r2SCAN+rVV10 predicts that an M-phase (P21/c) Hf0.5Zr0.5O2 (111) film with 5 layers of metal ions and vacuum on both sides (Hf/Zr in alternate layers, double-sided adsorption, 3 NH3 per side, cell area 49 Å²) (remark: the same calculation in HSE06 missed its lab check; sensitive to the arrangement of H; the k-mesh can miss a band edge) has an ionisation energy (from the bulk band edge, mean of both faces) of 4.50 eV.
one-shot HSE06 on r2SCAN+rVV10 orbitals and geometries gives a free-standing (101) film of 6 cation layers cut from anatase (I41/amd) TiO2 (2×1 cell, bare, doped with 2 Sc for Ti and 1 O vacancy per 39 Å² cell, dopants in the middle layers) (remark: not checked against measurements; the k-mesh can miss a band edge) an ionisation energy (face with the higher vacuum level) of 8.46 eV and an ionisation energy (face with the lower vacuum level) of 8.19 eV.
r2SCAN+rVV10 predicts that an unsupported (0001) nanosheet of 6 cation layers taken from the wurtzite polymorph of AlN (P6_3mc) (2×2 cell, with 1 × (F⁻ added on the positive face and H⁺ added on the negative face) per 33 Å² cell, faces named by its polarization as cut) (remark: not checked against measurements; the film left that phase as it relaxed, and what it became depends on the search; sensitive to the arrangement of H; the k-mesh can miss a band edge) has an ionisation energy (polarization's positive face) of 7.76 eV, an ionisation energy (polarization's negative face) of 3.94 eV, an electron affinity (polarization's positive face) of 5.14 eV, an electron affinity (polarization's negative face) of 1.32 eV and a calculated band gap (counting any surface states) of 2.62 eV.
HSE06 on r2SCAN+rVV10 geometries predicts that an unsupported (0001) nanosheet of 3 cation layers taken from the wurtzite polymorph of GaN (P6_3mc) ((2×2) cell, OH⁻(ads) on the (+) face, H⁺(ads) on the (−) face, 3 of each per 35 Å²) (remark: not checked against measurements; sensitive to the arrangement of H; the k-mesh can miss a band edge) has an ionisation energy (polarization's positive face) of 5.53 eV and an electron affinity (polarization's positive face) of 2.43 eV.
r2SCAN+rVV10 gives a freestanding rutile-type SnO2 (P42/mnm) nanosheet with (100) faces and a thickness of 6 cation layers (2×1 cell with per-face substitution 1 × (3 O ⟶ 2 N), 30 Å² cell area) (remark: not checked against measurements; the k-mesh can miss a band edge) an ionisation energy (mean of both faces) of 6.25 eV, an electron affinity (mean of both faces) of 5.15 eV and a calculated band gap (counting any surface states) of 1.10 eV.
r2SCAN+rVV10 gives a free-standing (100) film of 6 cation layers cut from polar orthorhombic (Pca21) Hf0.5Zr0.5O2 (polar axis c, Hf and Zr in alternate planes, 1×2 cell, bare, doped with 2 Dy for Hf and 1 O vacancy per 51 Å² cell, dopants in the second cation layer at the face with the lower vacuum level before doping) (remark: not checked against measurements; the doped film is only metastable; the k-mesh can miss a band edge; 4f levels left out) an ionisation energy (face with the higher vacuum level before doping) of 7.58 eV, an ionisation energy (face with the lower vacuum level before doping) of 7.02 eV, an electron affinity (face with the higher vacuum level before doping) of 3.92 eV, an electron affinity (face with the lower vacuum level before doping) of 3.35 eV and a calculated band gap (counting any surface states) of 3.67 eV.
one-shot HSE06 on r2SCAN+rVV10 orbitals and geometries gives a vacuum-separated HfO2 (100) slab containing 6 cation planes and constructed from the non-centrosymmetric orthorhombic structure (space group Pca2_1) (polar axis c, 1×2 cell, bare, doped with 1 N for O and 1 F for O per 51 Å² cell, dopants in the outermost cation layer) (remark: not checked against measurements; the k-mesh can miss a band edge) an ionisation energy (face near the dopants) of 7.77 eV, an ionisation energy (far face) of 8.25 eV, an electron affinity (face near the dopants) of 2.67 eV, an electron affinity (far face) of 3.15 eV and a calculated band gap (counting any surface states) of 5.10 eV.
r2SCAN+rVV10 gives an M-phase (P21/c) Hf0.5Zr0.5O2 (001) film with 6 layers of metal ions and vacuum on both sides (Hf/Zr planar ordering, 2×1 surface supercell, bare, 1 Be_Hf and 1 V_O per 53 Å² cell, dopants in the outermost cation layer at the face that was at the lower vacuum level before doping) (remark: not checked against measurements; the k-mesh can miss a band edge) an ionisation energy (face with the higher vacuum level before doping) of 7.73 eV, an ionisation energy (face with the lower vacuum level before doping) of 7.02 eV, an electron affinity (face with the higher vacuum level before doping) of 3.73 eV, an electron affinity (face with the lower vacuum level before doping) of 3.03 eV and a calculated band gap (counting any surface states) of 4.00 eV.
r2SCAN+rVV10 predicts that an unsupported 6-cation-layer Hf0.5Zr0.5O2 (001) slab cleaved from the antipolar Pbca phase (indexed on a 10.0 × 5.2 × 5.1 Å cell, Hf and Zr in alternate planes, bare, doped with 1 Ge for Hf per 53 Å² cell, dopants in the second cation layer) (remark: not checked against measurements; the k-mesh can miss a band edge) has an ionisation energy (face near the dopants) of 7.68 eV, an ionisation energy (far face) of 6.70 eV, an electron affinity (face near the dopants) of 4.07 eV, an electron affinity (far face) of 3.09 eV and a calculated band gap (counting any surface states) of 3.61 eV.
one-shot HSE06 on r2SCAN+rVV10 orbitals and geometries predicts that a free-standing α-PbO2-type (Pbcn) TiO2(001) slab with 6 cation layers (indexed using lattice parameters 4.5, 5.5 and 4.9 Å, 2×1 simulation cell, 3 H2O per 50 Å² added to each of the two surfaces) (remark: not checked against measurements; sensitive to the arrangement of H; the k-mesh can miss a band edge) has an ionisation energy (mean of both faces) of 7.26 eV.
one-shot HSE06 on r2SCAN+rVV10 orbitals and geometries predicts that an M-phase (P21/c) HfO2 (001) film with 6 layers of metal ions and vacuum on both sides (1 Ca_Hf and 1 V_O in a bare 2×1 cell of 53 Å², dopants in the first subsurface cation layer) (remark: not checked against measurements; includes a lasting rearrangement of the host; includes a move of the O vacancy to the surface; the k-mesh can miss a band edge) has an ionisation energy (face near the dopants) of 7.96 eV, an ionisation energy (far face) of 8.20 eV, an electron affinity (face near the dopants) of 2.63 eV, an electron affinity (far face) of 2.86 eV and a calculated band gap (counting any surface states) of 5.33 eV.
one-shot HSE06 on r2SCAN+rVV10 orbitals and geometries gives a vacuum-separated ZrO2 (011) slab containing 12 cation planes and constructed from the non-centrosymmetric orthorhombic structure (space group Pca2_1) (without surface passivation, polar axis along [001]) (remark: this method missed its lab check; it may have no barrier to the lower form; only metastable; the k-mesh can miss a band edge) an ionisation energy (from the bulk band edge, polarization's positive face) of 6.06 eV and an ionisation energy (from the bulk band edge, polarization's negative face) of 8.38 eV.